First-principles data

Crystal & Case & Theory & Remark & Quadrupole coupling C_Q of ²H [MHz] & Field-gradient asymmetry η \\
\hline
low-density a-InGaZnO4 model with ρ = 5.24 g·cm⁻³ & H atom (of a hydroxyl; nearest O at 0.967 and 2.37 Å; its O has Zn at 1.98 Å (which has 4 O), In at 2.15 Å (5 O), In at 2.31 Å (4 O)) at interstitial H (charge -1; as a hydroxyl; nearest metals Zn at 2.5 Å, In at 2.7 Å, In at 2.7 Å, Zn at 3.1 Å and In at 3.3 Å) & LAK on r²SCAN geometries & such values missed their lab check, which had only other elements; a learned potential made the glass; it may ionize in a larger cell; metals trap two of the electrons, and in HSE06 such forms are almost never as stable as charge +1; includes a lasting rearrangement of the glass & 0.297 & 0.00 \\
In-Ga-Zn oxide (amorphous, 10:1:1 metal atomic ratio) & H atom (neighbours In at 1.84 Å (which has 4 O), In at 1.99 Å (4 O); nearest O at 2.79 and 2.84 Å) at an O vacancy holding one H (charge +1; as H on metal; the missing O was bonded to 3 In and 1 Zn; nearest metals In at 2.1 Å, In at 2.2 Å, Zn at 2.4 Å, In at 2.8 Å and In at 3.4 Å) & r²SCAN & such values missed their lab check, which had only other elements; a learned potential made the glass & 0.056 & 0.20 \\
amorphous Ga-Zn oxide (Ga:Zn = 2:1) & H atom (of a hydroxyl; nearest O at 1.010 and 1.61 Å; its O has Ga at 2.10 Å (which has 5 O), Ga at 2.10 Å (3 O), Ga at 2.13 Å (5 O)) at interstitial H (charge -1; as a hydroxyl; nearest metals Ga at 2.4 Å, Ga at 2.4 Å, Ga at 2.5 Å, Ga at 2.5 Å and Ga at 2.6 Å) & r²SCAN & such values missed their lab check, which had only other elements; a learned potential made the glass; metals trap two of the electrons, and in HSE06 such forms are almost never as stable as charge +1 & 0.168 & 0.06 \\
In-Ga-Zn oxide (amorphous, 1:3:6 metal atomic ratio) & H atom (of a hydroxyl; nearest O at 0.970 and 2.22 Å; its O has Zn at 1.97 Å (which has 4 O), In at 2.15 Å (5 O)) at interstitial H (charge +1; as a hydroxyl; nearest metals Zn at 2.5 Å, In at 2.5 Å, Zn at 2.8 Å, In at 2.8 Å and Zn at 2.8 Å) & r²SCAN & such values missed their lab check, which had only other elements; a learned potential made the glass & 0.283 & 0.08 \\